Computed values

CH3CH(CH3)CH3 adsorbed on the Al/Ru termination of RuAl(110)
functional: r2SCAN+rVV10//rev-vdW-DF2
remark: the same calculation in rev-vdW-DF2 missed its lab check on binding energies; the slab's lower magnetic state isn't used
harmonic-oscillator adsorption free energy at 10 Pa, 200 °C: 0.46 eV
harmonic-oscillator adsorption free energy at 10 Pa, 300 °C: 0.68 eV
harmonic-oscillator adsorption free energy at 10 Pa, 400 °C: 0.91 eV

H2O/Ni2Al3(10-11) (Al-terminated)
functional: optB88-vdW//rev-vdW-DF2
remark: the same calculation in rev-vdW-DF2 missed its lab check on binding energies
harmonic-oscillator adsorption free energy at 10 Pa, 200 °C: 0.34 eV
harmonic-oscillator adsorption free energy at 10 Pa, 300 °C: 0.56 eV
harmonic-oscillator adsorption free energy at 10 Pa, 400 °C: 0.77 eV